DFT results

## Ca2Rh2Sn (space group P4/mbm)
r2SCAN results
Ca 3d PDOS at E_F (states/eV/Ca atom): 0.27
Rh 4d PDOS at E_F (states/eV/Rh atom): 0.84
Sn 5s PDOS at E_F (states/eV/Sn atom): 0.088
Sn 5p PDOS at E_F (states/eV/Sn atom): 0.57

## La₈Sb₃AsTe₄ (space group R3̄m)
r²SCAN+rVV10 results
Te 5s PDOS at E_F (states/eV/Te atom): 0.003
Te 5p PDOS at E_F (states/eV/Te atom): 0.064

## Zn3Ga3Al2 (space group P-1)
r2SCAN results
Zn 3d PDOS at E_F (states/eV/Zn atom): 0.013
Ga 4s PDOS at E_F (states/eV/Ga atom): 0.11
Ga 4p PDOS at E_F (states/eV/Ga atom): 0.32
Al 3p PDOS at E_F (states/eV/Al atom): 0.21

## ScZrGe (space group P4/nmm)
r2SCAN results
Sc 3d PDOS at E_F (states/eV/Sc atom): 0.64
Zr 4d PDOS at E_F (states/eV/Zr atom): 0.81
Ge 4s PDOS at E_F (states/eV/Ge atom): 0.006
Ge 4p PDOS at E_F (states/eV/Ge atom): 0.15

## HfTiZn (space group I4mm)
r2SCAN results
Hf 5d PDOS at E_F (states/eV/Hf atom): 0.68
Ti 3d PDOS at E_F (states/eV/Ti atom): 1.18
Zn 3d PDOS at E_F (states/eV/Zn atom): 0.017

## Sc₅IrAl₄ (space group P4/mmm)
r2SCAN results
Sc 3d PDOS at E_F (states/eV/Sc atom): 0.47
Ir 5d PDOS at E_F (states/eV/Ir atom): 0.60
Al 3p PDOS at E_F (states/eV/Al atom): 0.12

## Mg₂Pd₈P (space group P4/mmm)
r2SCAN results
Pd 4d PDOS at E_F (states/eV/Pd atom): 0.33
P 3p PDOS at E_F (states/eV/P atom): 0.32

## Zr₄InC₂Bi (space group P6̄m2)
r2SCAN results
Zr 4d PDOS at E_F (states/eV/Zr atom): 0.37
In 5s PDOS at E_F (states/eV/In atom): 0.022
In 5p PDOS at E_F (states/eV/In atom): 0.089
C 2p PDOS at E_F (states/eV/C atom): 0.037
Bi 6s PDOS at E_F (states/eV/Bi atom): 0.015
Bi 6p PDOS at E_F (states/eV/Bi atom): 0.39